Calculations on the reactant complex of the gas-phase reaction Al(CH3CH(CH3)O)(CH3)2 + Si(NH2)(OSiH3)3 → Al(CH3CH(CH3)O)(CH3)(NH2) + Si(CH3)(OSiH3)3 (singlet; second reactant: a molecular model of an amino group on oxide; surface modeled: silicon oxynitride) with ωB97X-D3(BJ) yield a Si-C bond distance (bond that forms during the reaction) of 4.03 Å and a bond order (Mayer) of the Si–C bond formed on going from reactants to products of 0.00. With B3LYP-D4/C-PCM, we obtain for the second transition state in the aqueous cleavage of the Si-C bond of Si(OSiH3)(OH)2-CH3 (a cluster model of a low-k organosilicate) by two HF (3 further explicit waters, etchant at 1 mol/L, its parts already together, associative path; at this point: Si-C breaks and 2 H transfers) a Si–C_LG distance (LG: leaving group) of 2.061 Å and an imaginary frequency magnitude of 1049 cm-1. Calculations on the reactant complex of the gas-phase reaction Ru(cyclo[CHCHCHCHN])(EtCp) + Si(OH)3(Si(OH)3) → Ru(cyclo[CHCHCHCHN])(Si(OH)3) + Si(OH)3(cyclo[C(CH2CH3)CHCHCHCH]) (singlet; second reactant: a molecular model of an oxygen vacancy, which is an Si-Si bond; surface modeled: silica) with ωB97X-D3(BJ) yield a Si-C bond distance (bond that forms during the reaction) of 4.77 Å and a bond order (Mayer) of the Si–C bond formed on going from reactants to products of 0.00. With B3LYP-D4/C-PCM, we obtain for the first transition state in the aqueous cleavage of the Si-C bond of SiH-CH2 at a corner of the cage Si4(CH2)6, whose other corners bear H (a cluster model of SiC) by HF (3 further explicit waters, etchant at 1 mol/L, direct path with no adduct; at this point: 2 H transfers) a Si–C_LG distance (LG: leaving group) of 1.959 Å and an imaginary frequency magnitude of 249 cm-1.